Calculated properties

monoclinic V-Mo compound V7Mo2(100) surface (C2/m), 17.9 Å film
functional: PET-OMAD-S (machine-learned potential)
surface energy: 3.0 J/m²

MgZn2F6 (P-31m), (10-10) surface, 17.7 Å film
functional: SevenNet-0 (machine-learned potential)
surface energy: 0.6 J/m²

orthorhombic Zr2TiN (zirconium titanium nitride) (Immm), (010) facet, 8.1 Å film
functional: vdW-DF3-opt2
remark: doubtful: it includes the strain energy of another functional's geometry
surface energy: 2.1 J/m²

rhombohedral Ba-La-Pt compound BaLa2Pt(11-20) surface (R-3m), 4.2 Å film
functional: optB88-vdW
remark: doubtful: it includes the strain energy of another functional's geometry
surface energy: 1.0 J/m²

rhombohedral ZnSe (zinc selenide) (R3m), (11-20) facet, 4.0 Å film
functional: PET-MAD-S 1.6 (machine-learned potential)
surface energy: 0.4 J/m²
measured: ZnSe (F-43m): surface energy = 0.6 J/m² ((110) face, fracture energy, fracture experiments)

tetragonal GaAl2P2Sb(100) surface (I-4m2), 4.0 Å film
functional: r2SCAN+SOC
surface energy: 0.6 J/m²

orthorhombic YMn2PN(100) surface (Cmcm), 5.4 Å film
functional: HSE
remark: doubtful: it includes the strain energy of another functional's geometry
surface energy: 1.5 J/m²

tetragonal Ta-Ir-Ga compound TaIr2Ga(100) surface (I4/mmm), 4.0 Å film
functional: GGA-PBEsol
surface energy: 2.7 J/m²

tetragonal Zr4In2N (zirconium indium nitride) (I4_1/amd), (001) facet, 13.8 Å film
functional: SevenNet-l3i5 (machine-learned potential)
surface energy: 0.9 J/m²

Ba2GeO2Te2 (P21/m), (110) surface, 9.3 Å film
functional: LDA
remark: doubtful: it includes the strain energy of another functional's geometry
surface energy: 0.5 J/m²

AmI2 (P21/c), (001) surface, 15.2 Å film
functional: HSE
remark: doubtful: it includes the strain energy of another functional's geometry
surface energy: 0.3 J/m²

rhombohedral Pd-Au-In-Sn compound Pd3Au2In2Sn(11-20) surface (R3m), 11.1 Å film
functional: HSE
remark: doubtful: it includes the strain energy of another functional's geometry
surface energy: 0.7 J/m²

tetragonal Y-Sc-Rh-Pt compound YScRhPt(110) surface (P4mm), 7.0 Å film
functional: GGA-PBEsol
surface energy: 1.4 J/m²

triclinic Ba-Ni-Ga compound BaNi3Ga2(100) surface (P-1), 8.2 Å film
functional: r²SCAN
surface energy: 1.1 J/m²

orthorhombic Ag3PSe4(100) surface (Pmn2_1), 15.7 Å film
functional: GGA-PBEsol
surface energy: 0.3 J/m²

GdRhSi (Pnma), (110) surface, 7.3 Å film
functional: SevenNet-l3i5 (machine-learned potential)
surface energy: 1.4 J/m²

Ca5Pd4Ag (P4/mmm), (101) surface, 13.7 Å film
functional: GAM
remark: doubtful: it includes the strain energy of another functional's geometry
surface energy: 1.1 J/m²

tetragonal ScCo4Sn2Ge4 (scandium cobalt tin germanide) (I-42m), (001) facet, 8.3 Å film
functional: HSE
remark: doubtful: it includes the strain energy of another functional's geometry
surface energy: 1.4 J/m²

orthorhombic Ti-Ni-Al compound TiNiAl2(001) surface (Cmcm), 9.4 Å film
functional: GGA-PBEsol
surface energy: 2.4 J/m²

AlB2-type YB2(10-11) surface (P6/mmm), 15.9 Å film
functional: SG4
remark: doubtful: it includes the strain energy of another functional's geometry
surface energy: 2.0 J/m²

cubic Hf-Rh-Pd-Sn compound HfRhPdSn(110) surface (F-43m), 6.9 Å film
functional: HSE03
remark: doubtful: it includes the strain energy of another functional's geometry
surface energy: 1.4 J/m²

orthorhombic Ta-Rh compound Ta2Rh3(010) surface (Fdd2), 13.1 Å film
functional: r2SCAN+SOC
remark: doubtful: it includes the strain energy of another functional's geometry
surface energy: 2.9 J/m²

orthorhombic Zr2AuC (zirconium gold carbide) (Cmcm), (100) facet, 6.5 Å film
functional: GGA-PBEsol
surface energy: 2.3 J/m²

Mg2Cd3STe4 (Cm), (010) surface, 9.0 Å film
functional: vdW-DF2
remark: doubtful: it includes the strain energy of another functional's geometry
surface energy: 0.3 J/m²

BaZnSn2 (Cmcm), (001) surface, 9.5 Å film
functional: GGA-PBEsol
surface energy: 0.6 J/m²

Y6RuSb2 (P-62m), (10-10) surface, 21.1 Å film
functional: HSE12s
remark: doubtful: it includes the strain energy of another functional's geometry
surface energy: 0.8 J/m²

tetragonal Gd-Zn-Sn compound GdZnSn2(101) surface (P4/nmm), 11.9 Å film
functional: HSE
remark: doubtful: it includes the strain energy of another functional's geometry
surface energy: 0.9 J/m²

hexagonal Hf-Zr-Ga-Bi compound Hf3Zr3GaBi2(10-10) surface (P-62m), 19.7 Å film
functional: PET-MAD-S 1.6 (machine-learned potential)
surface energy: 1.4 J/m²

cubic Fr2TlAlF6 (francium thallium aluminum fluoride) (Fm-3m), (110) facet, 9.6 Å film
functional: GGA-PBEsol
surface energy: 0.3 J/m²

rhombohedral Au2SnSb (gold tin antimonide) (R3m), (11-20) facet, 4.1 Å film
functional: MACE-MPA-0 (machine-learned potential)
surface energy: 0.4 J/m²

tetragonal Ca-Au-Ga-Al compound CaAu2GaAl(100) surface (I-4m2), 4.1 Å film
functional: r2SCAN+SOC
remark: doubtful: it includes the strain energy of another functional's geometry
surface energy: 1.1 J/m²

cubic Ti-Pd-Ni-Ga compound TiPdNiGa(110) surface (F-43m), 6.4 Å film
functional: SevenNet-0 (machine-learned potential)
surface energy: 1.1 J/m²